r2SCAN+rVV10 with HSE06 band edges gives rhombohedral Al$_2$O$_3$(0001) on Ge$_2$Sb$_2$Te$_5$(0001) a valence offset (film less substrate) of -2.78 eV and a conduction offset (film less substrate) of 5.08 eV.
PBEsol predicts that Hf2PtBe3 (P63/mmc) has a bulk modulus of 157 GPa.
r2SCAN gives Mn2WAl (Fm-3m) a formation energy of -0.08 eV per atom.
r2SCAN+rVV10 gives the Mg$_3$P$_2$(110)/LaYO$_3$(001) interface, coincidence cell 2 a work of separation of 1.71 J/m², a shortest distance across of 1.91 Å and an interface dipole of 1.15 eV.
r2SCAN+rVV10 with HSE06 band edges gives Na$_3$Sb(0001) on RbLaO$_2$(10-14) a valence offset (film less substrate) of 2.26 eV and a conduction offset (film less substrate) of -1.59 eV.
r2SCAN+rVV10 predicts that the NiO(100)/Si(100) interface has a shortest distance across of 1.73 Å and an interface dipole of -1.11 eV.
r2SCAN gives TiTa$_2$GeC$_2$ (P6$_3$/mmc, No. 194) a bulk modulus of 227 GPa.
r2SCAN+rVV10 gives the InSe(0001) (P6$_3$/mmc)/trigonal La$_2$O$_3$(0001) interface a work of separation of 0.405 J/m², a shortest distance across of 3.41 Å and an interface dipole of -0.173 eV.
r2SCAN+rVV10 gives the TiO$_2$(100) (P4$_2$/mnm)/NaH(100) interface a work of separation of 0.255 J/m², a shortest distance across of 2.44 Å and an interface dipole of 0.727 eV.
r2SCAN+rVV10 predicts that the cubic ZnS(100)/MnSe(100) interface has a work of separation of 0.954 J/m², a shortest distance across of 2.64 Å and an interface dipole of 0.271 eV.
r2SCAN+rVV10 with HSE06 band edges gives P-3m1 MgBr2(0001) on P63/mmc BN(0001) a valence offset (film less substrate) of -1.14 eV and a conduction offset (film less substrate) of -1.20 eV.
G0W0 with spin-orbit coupling gives CsK$_2$YNb$_2$O$_8$ (P-3, No. 147) a calculated band gap of 6.90 eV.
r2SCAN+rVV10 with HSE06 band edges predicts that a VN(100) contact to monolayer WSi$_2$N$_4$ (remark: this method failed a lab check: a barrier's change between two contacts, against spectra) has an electron barrier of 0.685 eV and a hole barrier of 2.01 eV.
r2SCAN+rVV10 gives the Hf$_2$Ge(101)/TiSi$_2$(001) (Cmcm) interface a work of separation of 2.86 J/m², a shortest distance across of 2.46 Å and a contact potential of -0.922 eV.
r2SCAN+rVV10 predicts that the RhSi(110)/SnO$_2$(100) interface has a shortest distance across of 1.65 Å and an interface dipole of -0.971 eV.
r2SCAN+rVV10 with HSE06 band edges predicts that F-43m ZnSe(100) on Fd-3m MgIn2S4(100) has a valence offset (film less substrate) of 0.733 eV and a conduction offset (film less substrate) of 0.348 eV.
r2SCAN+rVV10 gives the LaZn(100)/B$_4$C(010) interface a shortest distance across of 2.09 Å.
r2SCAN+rVV10 predicts that the Tm(10-11)/Li$_2$ZrF$_6$(10-10) interface (remark: this method failed a lab check: work of separation) has a work of separation of 0.797 J/m².
r2SCAN+rVV10 gives P63/mmc WS2(0001) on P21 Te2O5(001) a work of separation of 0.238 J/m², a shortest distance across of 3.06 Å and an interface dipole of -0.262 eV.
r2SCAN+rVV10 gives the Pd$_7$Se$_2$(001)/SnO$_2$(100) interface (remark: this method failed a lab check: work of separation) a work of separation of 1.03 J/m².
r2SCAN+rVV10 with HSE06 band edges gives BaO(100) on GaAs(100), coincidence cell 2 a valence offset (film less substrate) of -2.19 eV and a conduction offset (film less substrate) of -0.270 eV.
r2SCAN+rVV10 gives the MnAl(001)/CaS(100) interface, coincidence cell 2 a shortest distance across of 2.56 Å and an interface dipole of 1.38 eV.
r2SCAN predicts that the (013) surface of TaW4 (C2/m) has a surface energy of 3.65 J/m².
r2SCAN+rVV10 with HSE06 band edges predicts that BaS(100) on MnO(100) has a valence offset (film less substrate) of -0.864 eV and a conduction offset (film less substrate) of -0.809 eV.